Computed values

Crystal, Case, Method, Remark, Enthalpy relative to the separated reactants at 298 K [kJ/mol]
post-reaction complex of the gas-phase ligand exchange ScBr3 + Al(N(CH3)2)3 → Sc(N(CH3)2)Br2 + Al(N(CH3)2)2Br, singlet, ωB97M-V//ωB97X-D3(BJ), not checked against measurements, -256.1
reactant complex of the gas-phase protolysis Si(CH3)2(N(CH3)2)(OH) + H2O → Si(CH3)(N(CH3)2)(OH)2 + CH4, singlet, PW6B95-D3(BJ)//ωB97X-D3(BJ), not checked against measurements, -28.0
an intermediate of the gas-phase protolysis Ru(CH2CHCH2)2(cod) + HI → Ru(CH2CHCH2)(cod)I + CH3CHCH2, "singlet, whose only reacting bonds are the old Ru-C and the new H-C; cod: 1,5-cyclooctadiene", ωB97M-V//ωB97X-D3(BJ), not checked against measurements, 18.0
the reactant complex of the gas-phase insertion IrCl3 + SiCl2 → Ir(SiCl3)Cl2, triplet, PBE0-D3(BJ)//ωB97X-D3(BJ), not checked against measurements; strong spin-orbit coupling is left out, -219.8
"reaction intermediate (MoO2Cl2 + GeH2 → MoO2(GeH2Cl)Cl, insertion, gas phase)", "singlet, with both the old and the new bonds", ωB97M-V//ωB97X-D3(BJ), not checked against measurements, -127.5
the reactant complex of the gas-phase ligand exchange Rh(EtCp)(cod) + AlH3 → RhH(cod) + AlH2(EtCp), "singlet; cod: 1,5-cyclooctadiene", ωB97M-V//ωB97X-D3(BJ), not checked against measurements, -53.8
encounter complex in the gas-phase protolytic reaction of W(CH3O)Br4 with CH3OH yielding W(CH3O)2Br3 and HBr, doublet, ωB97M-V//ωB97X-D3(BJ), not checked against measurements; strong spin-orbit coupling is left out, -95.4
product complex of the gas-phase reaction HfCp2Cl2 + Si(OSiH3)3 → HfCp2Cl + SiCl(OSiH3)3, "doublet; second reactant: a molecular model of an E′ centre, which is a threefold Si with an unpaired electron; surface modeled: silica", PW6B95-D3(BJ)//ωB97X-D3(BJ), not checked against measurements; strong spin-orbit coupling is left out, -83.4
gas-phase Ta(CH3)2F3 + Al(CH3)3 ligand-exchange product complex before dissociation into Ta(CH3)3F2 and Al(CH3)2F, singlet, PW6B95-D3(BJ)//ωB97X-D3(BJ), not checked against measurements, -118.1
reactant complex of the gas-phase silylation Ni(tmeda)Cl2 + SiHCl3 → Ni(SiCl3)(tmeda)Cl + HCl, triplet; tmeda: tetramethylethylenediamine, PW6B95-D3(BJ)//ωB97X-D3(BJ), not checked against measurements, -26.6
the product complex of the gas-phase abstraction CrO2Cl2 + SiCl3 → CrO2Cl + SiCl4, doublet, PBE0-D3(BJ)//ωB97X-D3(BJ), not checked against measurements, -217.3
product complex of the gas-phase protolysis Ni(CH2CHCH2)Cp + PH3 → Ni(CH2CHCH2)(PH2) + CpH, singlet, PW6B95-D3(BJ)//ωB97X-D3(BJ), not checked against measurements, 35.9
product complex of the gas-phase protolysis MnCp2 + PH3 → Mn(PH2)Cp + CpH, sextet, ωB97M-V//ωB97X-D3(BJ), not checked against measurements; a ground state's spin is unsure, 40.7
reactant complex of the gas-phase abstraction Pt(CH3)3Cp + Cl → Pt(CH2)(CH3)2Cp + HCl, doublet, PBE0-D3(BJ)//ωB97X-D3(BJ), not checked against measurements, -119.2
reactant complex of the gas-phase reaction Ru(acac)2(CO) + SiH3NHSiH3 → RuH(N(SiH3)2)(acac)2(CO), singlet; second reactant: a molecular model of an imide bridge; surface modeled: silicon nitride; acac: acetylacetonate, ωB97M-V//ωB97X-D3(BJ), not checked against measurements, -106.5
initial complex of TaH2(CH3O)3 with AlH3 on the gas-phase ligand-exchange pathway to TaH3(CH3O)2 + AlH2(CH3O), singlet, ωB97M-V//ωB97X-D3(BJ), not checked against measurements, -144.2
the product complex of the gas-phase protolysis Hf(N(CH3)2)3Cp + CH3OH → Hf(N(CH3)2)2(CH3O)Cp + HN(CH3)2, singlet, PBE0-D3(BJ)//ωB97X-D3(BJ), not checked against measurements, -98.2
an intermediate of the gas-phase protolysis Rh(hfac)(CO)2 + (CH3)2NNH2 → Rh(CH3N(CH3)NH)(CO)2 + Hhfac, "singlet, whose only reacting bonds are the old H-N and the new Rh-N; Hhfac: hexafluoroacetylacetone (enol), hfac: hexafluoroacetylacetonate", ωB97M-V//ωB97X-D3(BJ), not checked against measurements, 9.4
the reactant complex of the gas-phase ligand exchange ScCp2Cl + Si2H6 → ScHCp2 + SiH3SiH2Cl, singlet, r2SCAN-D4//ωB97X-D3(BJ), not checked against measurements, -26.9
initial complex of GaH(C2H5)2 with AlH3 on the gas-phase ligand-exchange pathway to GaH2(C2H5) + AlH2(C2H5), singlet, PW6B95-D3(BJ)//ωB97X-D3(BJ), not checked against measurements, -134.7
reactant complex of the gas-phase protolysis MoHCp2(OH) + H2O → MoCp2(OH)2 + H2, singlet, r2SCAN-D4//ωB97X-D3(BJ), not checked against measurements, -43.7
initial complex of GaH(CH3)2 with BH3 on the gas-phase ligand-exchange pathway to GaH2(CH3) + BH2CH3, singlet, PBE0-D3(BJ)//ωB97X-D3(BJ), not checked against measurements, -163.1
intermediate of the gas-phase silylation Mo(CH2CHCH2)Cp(CO)2 + Si2Cl6 → Mo(SiCl3)Cp(CO)2 + SiCl3CH2CHCH2, "singlet, whose only reacting bonds are the old Mo-C and the new Mo-Si, off the path", PBE0-D3(BJ)//ωB97X-D3(BJ), not checked against measurements, 76.1
the reactant complex of the gas-phase ligand exchange WH3F3 + AlH3 → WH4F2 + AlH2F, singlet, r2SCAN-D4//ωB97X-D3(BJ), not checked against measurements, -114.8